First-principles data

Within LAK ΔSCF on r2SCAN geometries, an O atom (bonded to 2 W at 1.99 to 2.11 Å and 1 Hf at 2.04 Å; 2.9 Å from the defect's centre; 1.3 Å outside the electrode's outer plane that the polarization points away from) at N on O's site (1.3 Å outside the electrode's outer plane that the polarization points away from) in a stack of orthorhombic Hf0.5Zr0.5O2 between W(001) electrodes with 6.0 more O per nm² (remark: atoms' shifts narrowly missed their lab check; one small model of the interface; the stack has a lower, rebuilt form; the shift's zero is unsure by a few tenths of an eV) is found to have an O 1s core-level shift from the average 3–5.5 Å-from-metal line of undefected orthorhombic Hf0.5Zr0.5O2 of -0.66 eV.
Interstitial H next to a substitutional Sr impurity at the Hf site in hafnium zirconate (Pc, No. 7) (polar orthorhombic phase, Hf and Zr in alternate (001) planes, charge -1, atom: O with 1 H at 0.97 Å, 1 Hf at 2.10 Å, 1 Zr at 2.26 Å and 1 Sr at 2.43 Å, 1.0 Å from the defect) was studied in PBEsol ΔSCF on r2SCAN geometries (remark: such values missed their lab check), where its ΔEB(O 1s) relative to the same site in the perfect lattice equals 1.77 eV and its O 1s binding energy minus its site-averaged value in the defect-free lattice equals 1.54 eV.
Within HSE06 ΔSCF on r2SCAN geometries, an O atom (neighbours Ga at 1.80 Å (which has 4 O), Ga at 1.85 Å (4 O), In at 2.28 Å (5 O); 3.38 Å from the defect) at an O vacancy (charge +2; the missing O was bonded to 1 In and 2 Ga; nearest metals Ga at 2.4 Å, In at 2.5 Å, Ga at 3.4 Å, In at 3.4 Å and Ga at 3.4 Å) in amorphous indium gallium zinc oxide with an atomic ratio of In:Ga:Zn = 2:3:1 (remark: not checked against measurements; a learned potential made the glass; includes a lasting rearrangement of the glass; without the cell's charged background, about 0.2 eV higher per unit of positive charge) is found to have an oxygen 1s core-level binding energy minus its mean value in the film without defects of -0.14 eV.
Y on Hf's site next to Zr on Hf's site in monoclinic HfO2 (P21/c) (charge -1, atom: O with 1 Zr at 1.99 Å, 1 Hf at 2.08 Å and 1 Y at 2.17 Å, 2.0 Å from the defect) was studied in r2SCAN ΔSCF (remark: such values missed their lab check), where its ΔEB(O 1s) relative to the same site in the perfect lattice equals -0.55 eV, its O 1s binding energy minus its site-averaged value in the defect-free lattice equals -0.80 eV, its O 1s initial-state CLS vs. the equivalent site in defect-free bulk equals -0.52 eV and its final-state contribution to the O 1s core-level shift relative to the same site in the perfect crystal equals -0.03 eV.
Within r2SCAN ΔSCF, an O atom (neighbours Ga at 1.80 Å (which has 4 O), Zn at 1.91 Å (5 O), Zn at 1.92 Å (4 O)) in amorphous indium gallium zinc oxide with an atomic ratio of In:Ga:Zn = 3:2:1 (defect-free, quenched sample 5) (remark: not checked against measurements; a learned potential made the glass) is found to have an oxygen 1s core-level binding energy minus its mean value in the film without defects of 0.07 eV.
Within HSE06 ΔSCF on r2SCAN geometries, an O atom (of a hydroxyl; neighbours Zn at 2.02 Å (which has 4 O), In at 2.11 Å (6 O); H at 0.973 Å; 0.97 Å from the defect) at interstitial H (charge -1; as a hydroxyl; nearest metals Zn at 2.6 Å, Ga at 2.7 Å, In at 2.7 Å, In at 2.7 Å and Zn at 3.1 Å) in amorphous indium gallium zinc oxide with an atomic ratio of In:Ga:Zn = 2:1:1 (remark: a learned potential made the glass; it may ionize in a larger cell; metals trap two of the electrons, and in HSE06 such forms are almost never as stable as charge +1; without the cell's charged background, about 0.2 eV higher per unit of positive charge) is found to have an oxygen 1s core-level binding energy minus its mean value in the film without defects of 0.54 eV.
An O atom (bonded to O, and to Si of the surface) of intact adsorbed O2 on clean Si0.5Ge0.5(100)-p(2×2) with buckled dimers (coverage 0.82 per nm²) was studied in HSE06 ΔSCF on r2SCAN+rVV10 geometries (remark: not checked against measurements; one random arrangement of the alloy; at best metastable, as a reacted form is lower; less sure, as electrons probably drifted into a level that the hole pulls down), where its oxygen 1s core-electron binding energy shift (ΔCEBE) from O bonded to 2 H in gaseous H2O equals -3.53 eV.
An O atom (bonded to C) of intact adsorbed CO on clean (101)-oriented anatase-type TiO2 surface (coverage 0.86 per nm²) was studied in r2SCAN ΔSCF on r2SCAN+rVV10 geometries (remark: not checked against measurements; less sure, as electrons probably drifted into a level that the hole pulls down), where its EB(O 1s) − EB(O 1s, O bonded to C in CO gas) equals -1.41 eV and its core-hole screening part of the O 1s CLS relative to O bonded to C in an isolated CO molecule equals -2.46 eV.
An O atom (neighbours Ga at 1.81 Å (which has 4 O), Ga at 1.87 Å (4 O), Zn at 2.05 Å (5 O); 3.09 Å from the defect) at an O vacancy holding one H (charge +1; as H on metal; the missing O was bonded to 3 Ga; nearest metals Ga at 1.7 Å, Ga at 2.1 Å, Ga at 3.0 Å, Ga at 3.0 Å and Zn at 3.1 Å) in amorphous GaZnO_x (Ga/Zn = 2/1) was studied in HSE06 ΔSCF on r2SCAN geometries (remark: not checked against measurements; a learned potential made the glass; without the cell's charged background, about 0.2 eV higher per unit of positive charge), where its oxygen 1s core-level binding energy minus its mean value in the film without defects equals 0.77 eV.
An O atom (in ClMoO2; bonded to Mo, and to Mo of the surface) of the adsorbed product of the step MoO2Cl2 → MoO2Cl* + Cl* on half-monolayer (2×1) phase of O in triply coordinated sites on Mo(110) (coverage 0.89 per nm²) was studied in RPBE ΔSCF on r2SCAN+rVV10 geometries (remark: not checked against measurements; the product may have lower forms), where its O 1s BE shift (after adding the work function of the surface without adsorbates, reference: O attached to Mo in MoO2Cl2 vapor) equals -3.19 eV.
Within PBEsol ΔSCF on HSE06 geometries, an O atom (bonded to 1 Al at 1.90 Å and 2 Ge at 1.90 to 1.91 Å; 4.2 Å from the defect's centre; 0.6 Å into the amorphous Al2O3 from the interface) at a Ge dangling bond (backed by three Ge) with N in place of the Ge (charge 0; 1.2 Å into the Ge from the interface) in a stack of Al2O3 layer on the (001) surface of germanium (remark: atoms' shifts narrowly missed their lab check; one small model of the interface) is found to have an O 1s CLS vs. mean BE inside defect-free a-Al2O3 of 0.46 eV, an initial-state contribution to the O 1s core-level shift relative to the mean line position inside defect-free amorphous Al2O3 of 1.88 eV and a final-state shift ΔEFS(O 1s) vs. the mean line inside a-Al2O3 without the defect of -1.42 eV.
Within PBEsol ΔSCF on HSE06 geometries, an O atom (bonded to 3 Hf at 2.10 to 2.20 Å; 2.5 Å from the defect's centre; 2.4 Å into the amorphous HfO2 from the interface) at a Si dangling bond (backed by three Si) with added OH (charge 0; 0.5 Å into the amorphous HfO2 from the interface) in a stack of HfO2 layer on the (001) surface of silicon (remark: atoms' shifts narrowly missed their lab check; one small model of the interface) is found to have an O 1s CLS vs. mean BE inside defect-free a-HfO2 of 0.22 eV, an initial-state contribution to the O 1s core-level shift relative to the mean line position inside defect-free amorphous HfO2 of 0.26 eV and a final-state shift ΔEFS(O 1s) vs. the mean line inside a-HfO2 without the defect of -0.04 eV.
Within PBEsol ΔSCF on r2SCAN geometries, an O atom (bonded to 4 Hf at 2.09 to 2.69 Å; 2.5 Å from the defect's centre; 4.3 Å into the monoclinic HfO2(010) from the electrode's outer plane) at interstitial F (1.9 Å into the monoclinic HfO2(010) from the electrode's outer plane) in a stack of m-HfO2(010) sandwiched by Pt(111) electrodes (remark: atoms' shifts narrowly missed their lab check; one small model of the interface) is found to have an O 1s BE shift vs. the same atom without the defect of -0.24 eV, an initial-state contribution to the O 1s core-level shift relative to the same atom without the defect of -0.35 eV and a final-state term of ΔEB(O 1s) relative to the same atom in the defect-free model of 0.11 eV.
Within PBEsol ΔSCF on HSE06 geometries, an O atom (bonded to 2 Si at 1.63 to 1.64 Å with an angle of 135°; 2.8 Å from the defect's centre; 4.4 Å into the amorphous Si4O5N2 from the other interface) at an O vacancy (charge 0; 4.2 Å into the amorphous Si4O5N2 from the interface) in a stack of Si4O5N2 layer on the (001) surface of silicon (remark: atoms' shifts narrowly missed their lab check; one small model of the interface) is found to have an O 1s CLS vs. mean BE inside defect-free a-Si4O5N2 of -0.34 eV, an initial-state contribution to the O 1s core-level shift relative to the mean line position inside defect-free amorphous Si4O5N2 of -0.06 eV and a final-state shift ΔEFS(O 1s) vs. the mean line inside a-Si4O5N2 without the defect of -0.28 eV.
An O atom (bonded to 2 Si at 1.61 to 1.65 Å with an angle of 152°; 3.4 Å from the defect's centre; 0.4 Å into the amorphous SiO2 from the interface) at interstitial O (charge 0; 0.7 Å into the Si from the interface) in a stack of SiO2 on Si(110) was studied in r2SCAN ΔSCF on HSE06 geometries (remark: atoms' shifts narrowly missed their lab check; one small model of the interface), where its O 1s CLS vs. mean BE inside defect-free a-SiO2 equals -0.92 eV.
An O atom (bonded to 2 Si at 1.63 to 1.66 Å with an angle of 118°; 5.2 Å from the defect's centre; 1.2 Å into the amorphous SiO2 from the interface) at an O vacancy (charge 0; 2.5 Å into the monoclinic HfO2 from the interface) in a stack of m-HfO2(001)/a-SiO2 heterostructure was studied in PBEsol ΔSCF on HSE06 geometries (remark: atoms' shifts narrowly missed their lab check; one small model of the interface; includes this model's interface dipole), where its O 1s BE shift vs. the mean BE inside defect-free m-HfO2 equals 1.19 eV, its initial-state O 1s binding-energy shift with respect to the mean peak position inside the monoclinic HfO2 without the defect equals -0.02 eV and its O 1s ΔBE, final-state part (ref. mean line inside defect-free m-HfO2) equals 1.21 eV.